[HSE06] Ga_As near the Al₂O₃/cation-terminated In₀.₅Ga₀.₅As(001) interface, 7.9 Å into the In0.5Ga0.5As from interface 2, the lower cation-terminated (001) face of In0.5Ga0.5As against Al2O3, at a site bonded to 2 Ga + 2 In (remark: one site in one model; this method missed its lab check): transition level above valence band of In0.5Ga0.5As (0/-1) = 0.42 eV, transition level below conduction band of In0.5Ga0.5As (0/-1) = 0.10 eV, transition level above valence band of amorphous Al2O3 (0/-1) = 2.30 eV, transition level below conduction band of amorphous Al2O3 (0/-1) = 3.14 eV